* substitutional Cl at the O site in amorphous InGaZnO4 quenched at 270 K/ps, site-averaged: HISS (remark: a learned potential made the glass; not checked against measurements; some of its traps are shallow in r2SCAN, and may ionise in a larger cell) trap depth E_c − E_t (+/−) -0.12 eV